Simulation summary

- monoclinic Al2GaBiO6 (C2/c): r2SCAN energy spacing of the two uppermost valence bands 0.00 eV
- C2H2BClF3N (P-1): r²SCAN+rVV10 energy spacing of the two uppermost valence bands 0.00 eV
- monoclinic Cs2C2O4 (P21/c): r2SCAN energy spacing of the two uppermost valence bands 0.00 eV
- orthorhombic Rb3BrCl2 (Immm): r²SCAN+rVV10 energy spacing of the two uppermost valence bands 0.00 eV
- tetragonal Zn4AsPI2 (I-4): r²SCAN+rVV10 energy spacing of the two uppermost valence bands 0.00 eV
- monoclinic C19H18O2 (Cc): r²SCAN+rVV10 energy spacing of the two uppermost valence bands 0.02 eV
- Cs3Pb2I3Br4 (Immm): r²SCAN+rVV10 energy spacing of the two uppermost valence bands 0.19 eV
- trigonal SnCa2S3 (P-3m1): r2SCAN energy spacing of the two uppermost valence bands 1.35 eV
- rhombohedral Al7Te10 (R32): r²SCAN+rVV10 energy spacing of the two uppermost valence bands 0.02 eV
- triclinic C8H10N2O7S (P-1): r²SCAN+rVV10 energy spacing of the two uppermost valence bands 0.35 eV
- monoclinic ScAc2ErO6 (P21/c): r2SCAN energy spacing of the two uppermost valence bands 0.00 eV
- monoclinic Na4K2Ge2O7 (P21): r2SCAN energy spacing of the two uppermost valence bands 0.00 eV
- YVIr2Sb2 (Pmn21): r2SCAN energy spacing of the two uppermost valence bands 0.00 eV
- monoclinic Pb2TlNaCl8 (P2/m): r²SCAN+rVV10 energy spacing of the two uppermost valence bands 0.28 eV
- monoclinic YK2SbSe4 (P2/m): r²SCAN+rVV10 energy spacing of the two uppermost valence bands 0.70 eV
- triclinic C9H17CoN6 (P-1): r²SCAN+rVV10 energy spacing of the two uppermost valence bands 0.00 eV
- trigonal Sn2TiBa3O9 (P-3m1): r2SCAN energy spacing of the two uppermost valence bands 0.00 eV
- trigonal Sr6N3ClF2 (P-3m1): r2SCAN energy spacing of the two uppermost valence bands 0.00 eV
- trigonal InBaSiH (P3m1): r2SCAN energy spacing of the two uppermost valence bands 0.00 eV
- trigonal CdRa3Ge2O8 (P-3m1): r2SCAN energy spacing of the two uppermost valence bands 0.00 eV
- Ac2SnI2 (R-3m): r²SCAN+rVV10 energy spacing of the two uppermost valence bands 0.00 eV
- rhombohedral HfMgN2 (R-3m): r2SCAN energy spacing of the two uppermost valence bands 0.00 eV
- rhombohedral Ga3LiRb2F12 (R-3m): r2SCAN energy spacing of the two uppermost valence bands 0.00 eV
- TlDyTe2 (R-3m): r²SCAN+rVV10 energy spacing of the two uppermost valence bands 0.91 eV
- Cs3Pm2ErTe6 (C2/m): r²SCAN+rVV10 energy spacing of the two uppermost valence bands 0.00 eV
- rhombohedral Zn2Cd2NaAs3 (R-3m): r2SCAN energy spacing of the two uppermost valence bands 0.00 eV
- monoclinic C10H22N4S2 (P21/c): r²SCAN+rVV10 energy spacing of the two uppermost valence bands 0.00 eV
- triclinic SbPS4 (P-1): r²SCAN+rVV10 energy spacing of the two uppermost valence bands 0.01 eV
- CuRhSnS4 (Imma): r2SCAN energy spacing of the two uppermost valence bands 0.08 eV
- orthorhombic Ga4LaNaS8 (Fddd): r2SCAN energy spacing of the two uppermost valence bands 0.00 eV
- monoclinic InCuSrS3 (P21/m): r2SCAN energy spacing of the two uppermost valence bands 0.32 eV
- monoclinic SmTl2P2S7 (C2/c): r²SCAN+rVV10 energy spacing of the two uppermost valence bands 0.00 eV